First-principles data

r2SCAN meta-GGA predicts that LiMgFeH7 (C222_1) has a calculated minimum direct band gap of 2.47 eV. r2SCAN+rVV10 predicts that Ti(N3)Cl3 (P-1) has a magnetic moment of 0.00 μB per atom. r2SCAN+rVV10 predicts that CsNbBr3 (P-6m2) has a maximum atomic magnetic moment μ_max of 1.58 μ_B, a Js of 0.00 T and an energetic preference for ferromagnetism over the lowest-lying alternative ordering of -186 meV per magnetic atom. r2SCAN meta-GGA gives Ta3OsC (P4/nmm) a cell volume per atom of 14.5 Å3/atom. DFT (PBEsol) predicts that LuScCuGa (P4/nmm) has an E_form of -0.44 eV per atom. r2SCAN+rVV10 predicts that KNi2AlO6 (Cmcm) has a shear modulus G of 42 GPa and a Young's modulus of elasticity of 107 GPa. HSE06 hybrid DFT predicts that Hg2As2PBr (C2/c) has a calculated band-gap energy of 1.52 eV. r2SCAN meta-GGA predicts that KAsO3 (R-3) has a density ρ of 2.80 g/cm³ and a cohesive energy of the solid of 4.10 eV per atom. HSE06 hybrid DFT gives HgAu2O2 (P4_12_12) a calculated minimum direct band gap of 0.50 eV. r2SCAN meta-GGA predicts that RbScCr2O8 (P-3m1) has a magnetic moment of 0.00 μB per atom. r2SCAN meta-GGA predicts that LuNi5 (P6/mmm) has an E_form of -0.30 eV per atom. HSE06 hybrid DFT gives CsAgSe (I4/m) a calculated minimum direct band gap of 2.52 eV, a density ρ of 3.84 g/cm³ and a formation energy ΔEcp relative to the most competing phases of -35 meV/atom. r2SCAN meta-GGA gives NiMn2Cr2Se6 (R-3) a maximum atomic magnetic moment μ_max of 4.26 μ_B, a Js of 0.76 T and an energetic preference for ferromagnetism over the lowest-lying alternative ordering of -20 meV per magnetic atom. r2SCAN meta-GGA predicts that Rb2V4O9 (C2) has a maximum atomic magnetic moment μ_max of 0.65 μ_B, a Js of 0.00 T and an energetic preference for ferromagnetism over the lowest-lying alternative ordering of -11 meV per magnetic atom. r2SCAN meta-GGA gives alpha-PdBi2 (C2/m) a magnetic moment of 0.00 μB per atom. DFT (PBE) gives ErIr3B (Pm-3m) an E_form of -0.67 eV per atom. HSE06 hybrid DFT predicts that HfZrO4 (P-4m2) has a calculated band-gap energy of 5.97 eV. r2SCAN+rVV10 predicts that anti-CdCl2-type Cs2O (R-3m) has a shear modulus G of 7 GPa and a Young's modulus of elasticity of 17 GPa. HSE06 hybrid DFT predicts that KAu3S2 (R-3m) has a calculated band-gap energy of 3.81 eV. r2SCAN+U predicts that NiSeO4 (Cmcm) has an E_form of -0.99 eV per atom. r2SCAN meta-GGA predicts that ThMnC2 (Amm2) has a magnetic moment of 0.00 μB per atom. r2SCAN meta-GGA predicts that RuZn3 (Pm-3m) has a bulk modulus K of 160 GPa. r2SCAN meta-GGA predicts that LaRu3Si2 (P6/mmm) has a magnetic moment of 0.00 μB per atom. DFT (PBEsol) predicts that Fe2Ni3S2 (R-3m) has a calculated band-gap energy of 0.00 eV.